r2SCAN+rVV10 predicts that Ge-doped 2H-WS2 (P63/mmc) with 2.08% of S sites substituted (7.7×10²⁰ cm⁻³) (bulk layered host, neutral dopants in periodic supercell geometry, lattice parameters held at undoped r2SCAN+rVV10 values, site sym. 3m) (remark: not checked against measurements; another form is close in energy, and other methods may prefer it) has an average Ge nearest-neighbor distance of 2.749 Å, an off-centre displacement of germanium of 0.46 Å, a spin magnetic moment per dopant atom of 1.93 μB, an average first-shell distance around the replaced atom in the undoped lattice of 2.409 Å, an average relative change in lattice parameter for an unconstrained cell of 0.112 % and a c-axis strain ε_c for an unconstrained cell of 0.525 %.